Compound, Symmetry, Case, Theory, Mean atomic volume [A^3/atom]
Ba3LaO4, #12, -3% biaxial strain in the (001) plane, WC, 18.8